compound  symmetry  functional  magnetic moment per atom [μB/atom]
hexagonal LaIr₃Zn₂  P6/mmm, no. 191  DFT-r2SCAN  0.00
orthorhombic Gd₂CuO₂N  Immm, no. 71  r2SCAN+rVV10  0.00
trigonal Hg₃Mn₂Se₃  P3̄m1, no. 164  r2SCAN+rVV10  0.00
tetragonal lithium orthothiostannate (Li₄SnS₄)  I4₁/amd, no. 141  DFT-r2SCAN  0.00
monoclinic MoBr₆Cl₂  P2₁/m, no. 11  DFT-r2SCAN  0.22
hexagonal Zr₂Ti₃BSb₃  P6₃/mcm, no. 193  r2SCAN+rVV10  0.00
tetragonal Li₂TlPS₄  I4̄2m, no. 121  r2SCAN+rVV10  0.00
monoclinic V₄O₇F  Cm, no. 8  r2SCAN+U  0.42
tetragonal EuOs₄B₄  P4₂/n, no. 86  DFT-r2SCAN  0.64
triclinic LiMnCl₃  P1, no. 1  DFT-r2SCAN  0.50
tetragonal RbTlGeO₄  I4̄, no. 82  DFT-HSE06  0.00
Rb2K2ZnP2  R-3m  LAK  0.00
orthorhombic RaGeF₄  Aem2, no. 39  r2SCAN+rVV10  0.00
monoclinic Sr₄PbCeO₈  P2/m, no. 10  DFT-r2SCAN  0.00
monoclinic Ti₆N  C2/m, no. 12  DFT-r2SCAN  0.00
rhombohedral Cs₂Co₂O₅  R3m, no. 160  r2SCAN+U  0.00